{"compound": "rhombohedral CsBaN3O6", "space_group": "R3, No. 146", "method": "DFT (r2SCAN)", "ε_s": 6}
{"compound": "hexagonal BaPdO3", "space_group": "P6_3mc, No. 186", "method": "DFT (r2SCAN)", "ε_s": 15}
{"compound": "tetragonal CuPN2", "space_group": "I-42d, No. 122", "system": "(110) biaxial strain, ε = -0.8%", "method": "r2SCAN+D3(BJ)", "ε_s": 10}
{"compound": "monoclinic ordered K0.5NaRb0.5AgBi", "space_group": "Pm, No. 6", "method": "DFT (PBEsol)", "remark": "doubtful", "ε_s": 18}
{"compound": "orthorhombic lithium hydrogen sulfide", "space_group": "Ama2, No. 40", "system": "constrained to the LiHSe lattice", "method": "DFT (PBEsol)", "ε_s": 6}
{"compound": "tetragonal lithium tetraselenophosphate", "space_group": "I-42m, No. 121", "method": "DFT-LDA", "ε_s": 8}
{"compound": "rhombohedral Ca2PBr", "space_group": "R-3m, No. 166", "method": "DFT (PBEsol)", "ε_s": 13}
{"compound": "tetragonal YAgTe2", "space_group": "P-42_1m, No. 113", "method": "DFT (PBEsol)", "remark": "doubtful", "ε_s": 19}
{"compound": "orthorhombic CdBe3SeTe3", "space_group": "Amm2, No. 38", "method": "PBEsol+D3(BJ)", "ε_s": 9}
{"compound": "RbYS2", "space_group": "R-3m", "system": "on the lattice of CsYS2", "method": "DFT (PBEsol)", "ε_s": 14}
{"compound": "BaSr3Ca2S6", "space_group": "Cm", "method": "DFT (PBEsol)", "ε_s": 12}
{"compound": "orthorhombic Mg3STe2", "space_group": "Imm2, No. 44", "method": "DFT (PBEsol)", "ε_s": 8}
{"compound": "Ga2SiS", "space_group": "I-42d", "system": "-1% uniaxial strain along [100]", "method": "DFT (r2SCAN)", "ε_s": 14}
{"compound": "rhombohedral CdAs2PbO6", "space_group": "R3, No. 146", "method": "DFT (PBEsol)", "ε_s": 10}
{"compound": "tetragonal ordered Ba0.5Ca0.5InAlTe4", "space_group": "P422, No. 89", "system": "(001) plane strained biaxially by -3%, remaining dimensions unchanged", "method": "DFT (r2SCAN)", "ε_s": 12}
{"compound": "orthorhombic FrK4Br5", "space_group": "Immm, No. 71", "system": "ε_[010] = +2.4%, uniaxial", "method": "DFT (PBEsol)", "ε_s": 8}
{"compound": "tetragonal BaCu2S2", "space_group": "I4_1/amd, No. 141", "method": "DFT (r2SCAN)", "ε_s": 12}
{"compound": "Mg2Sn2P3As", "space_group": "C2", "method": "SOGGA", "remark": "doubtful", "ε_s": 13}
{"compound": "orthorhombic BaSi2", "space_group": "Pnma", "system": "+1.5% uniaxial strain along [001]", "method": "DFT (PBEsol)", "remark": "doubtful", "ε_s": 20}
{"compound": "Ag2CaSrCl6", "space_group": "R3", "method": "DFT (PBEsol)", "ε_s": 8}
{"compound": "rhombohedral SrSb2SnO6", "space_group": "R3, No. 146", "system": "ε_[0001] = +1.5%, uniaxial", "method": "DFT (r2SCAN)", "remark": "doubtful", "ε_s": 7}
{"compound": "tetragonal Rb2CdF2I2", "space_group": "I4/mmm, No. 139", "method": "DFT (PBEsol)", "ε_s": 8}
{"compound": "monoclinic KRbLi2ZrTe4", "space_group": "P2, No. 3", "method": "DFT (PBEsol)", "ε_s": 10}
{"compound": "cubic NaYRuH6", "space_group": "F-43m, No. 216", "method": "DFT (PBEsol)", "ε_s": 12}
{"compound": "monoclinic ordered Cs1.5Rb0.5AgP", "space_group": "Pm, No. 6", "method": "DFT (PBEsol)", "remark": "doubtful", "ε_s": 13}
{"compound": "cubic SrCaAlNbO6", "space_group": "F-43m, No. 216", "method": "r2SCAN+D3(BJ)-ATM", "ε_s": 61}
{"compound": "CaSc2ZrO6", "space_group": "R3", "system": "+2.4% shear strain between [11-20] and [0001]", "method": "DFT (r2SCAN)", "ε_s": 18}
{"compound": "tetragonal silicon dioxide", "space_group": "I-42d, No. 122", "method": "GAM", "ε_s": 4, "experiment": "SiO2 (amorphous, fused silica): static permittivity 4 (DC)"}
{"compound": "Mg4SnGeO8", "space_group": "F-43m", "method": "DFT (PBEsol)", "ε_s": 10}
{"compound": "triclinic RbCdBiBr3Cl3", "space_group": "P1, No. 1", "method": "DFT (r2SCAN)", "ε_s": 9}
{"compound": "monoclinic KRb3AuICl2", "space_group": "Pm, No. 6", "method": "r2SCAN+D3(BJ)-ATM", "ε_s": 5}
{"compound": "triclinic ScIn2AuO6", "space_group": "P-1, No. 2", "method": "DFT (PBEsol)", "ε_s": 20}